Calculated properties

bare Ru(0001) versus methylated amorphous SiO2 (a model of SiOCH), with 2.8 Si-CH3 and 1.4 OH per nm², initial uptake of tricarbonyl(trimethylenemethane)ruthenium after the inhibitor 2,2,6,6-tetramethyl-3,5-heptanedione (enol) (100 Pa; a layer with a one-molecule gap in each cell wherever it stays), precursor at 10 Pa by transition-state theory on r²SCAN+rVV10 (no better than guessing on published processes) (remark: this method missed its lab check on sticking probabilities; first steps on ideal surfaces, not a film's selectivity; one patch of a glass that a learned potential made; the slab may have a lower form; this approach missed its lab check on selectivity; uptake on Ru(0001) is rough; uptake on SiOCH may be too low) → log10 of the uptake rate on Ru(0001) over that on SiOCH (150 °C) 11.0